DFT results

interstitial O in a stack of orthorhombic Hf0.5Zr0.5O2 between W(001) electrodes with 6.0 more O per nm², in the electrode's outer plane at interface 2, 7.5×10¹³ per cm² by LAK (remark: one site in one model; includes a wider rearrangement of the stack; not checked against measurements) => defect formation energy at the electrode Fermi level, referenced to O2 molecules -2.90 eV
gaseous PtOF, name: fluorooxoplatinum by ωB97M-V//ωB97X-D3(BJ) (remark: a ground state's spin is unsure; spin-contaminated) => weight of Pt-centered 5d orbitals in the vertical-ionization hole orbital 55 %, weight of F-centered 2p orbitals in the vertical-ionization hole orbital 28 %, weight of O-centered 2p orbitals in the vertical-ionization hole orbital 16 %, RMS radius of the orbital vacated by vertical ionization 1.4 Å
a shorted capacitor of polar (Pca21) Hf0.5Zr0.5O2 (001) between W(111) electrodes, 8 cation planes thick, ordered alloy, bcc W strained to fit the film, abrupt single-domain model, polarization counted from cubic fluorite by TASK on r²SCAN+rVV10 geometries (remark: the same calculation in r2SCAN+rVV10 missed its lab check; the electrode is strained by up to 6.7%; includes any change in the interface's bonding) => ΔφBn on switching P from pointing toward the electrode to pointing away from it -0.71 eV
germanium in Fd-3m, cubic, Ga dopant on the Ge lattice site at the Shockley partial with 90° between its line and Burgers vector, Burgers vector 1/6⟨112⟩, line along ⟨110⟩, glide plane (111), core structure: glide set, with the double-period reconstruction, one defect per 16.1 Å of line by DFT (r2SCAN) (remark: this method missed its lab check in Si) => segregation energy to the dislocation for charge state -1, sign chosen so that positive means attraction 0.24 eV
pair of neutral O and Sr atoms in vacuum, lowest electronic state found, spin-unrestricted by scalar-relativistic MP2 (remark: unlike r2SCAN's) => twice the total spin projection (2S_z) at 0.35 Å 0.00, twice the total spin projection (2S_z) at 0.5 Å 0.00
gaseous BCl2(OH)⁻, doublet, anion of: dichloro(hydroxy)borane by ωB97X-D3(BJ) (remark: the ion is at best metastable) => ZPE correction 0.518 eV, lowest vibrational frequency in the harmonic approximation 201 cm⁻¹, highest harmonic vibrational frequency 3903 cm⁻¹
aqueous-phase [Ca(NH2OH)(H2O)7]2+, square antiprismatic, singlet, ligand bound by 1 O on N, protonated at amine N; ligand, in any protonation state: hydroxylamine by B3LYP-D4/C-PCM with no outer waters => highest harmonic vibrational frequency 3853 cm⁻¹
amorphous In-Ga-Zn oxide (In:Ga:Zn = 1:1:4), O atom (bonded to 4 Zn; 2.93 Å from the defect) at interstitial H (charge -1; as H on metal; nearest metals Zn at 1.7 Å, Zn at 1.8 Å, Zn at 2.2 Å, Zn at 2.7 Å and Zn at 2.9 Å) by LAK on r²SCAN geometries (remark: such values missed their lab check; a learned potential made the glass; usually not the lowest form at this charge) => ¹⁷O quadrupolar coupling constant C_Q 3.56 MHz
CH3CC_ads → CH2CC_ads + H_ads on silicon-terminated NbSi2(10-12) by optB88-vdW//rev-vdW-DF2 (remark: the same calculation in rev-vdW-DF2 missed its lab check) => activation energy (Ea) relative to the adsorbed reactant state 1.24 eV
the gas-phase dissociation ZnEtPh → ZnPh + C2H5 by B2GP-PLYP-D3(BJ)//ωB97X-D3(BJ) (remark: not checked against measurements) => bond dissociation energy D_0 2.82 eV
PhSH adsorbed on hydroxylated anatase TiO2(001), with 4.7 terminal OH per nm², coverage 0.78 per nm², intact by r²SCAN+rVV10 (remark: the real surface's reconstruction is left out) => minimum H-bond length, surface O-H···S (H···acceptor distance) 2.19 Å, maximum change in S–C bond length upon adsorption 0.013 Å
pair of neutral F and Re atoms in vacuum, lowest electronic state found, spin-unrestricted by scalar-relativistic LDA (remark: unlike r2SCAN's) => twice the total spin projection (2S_z) at 1.4 Å 0.00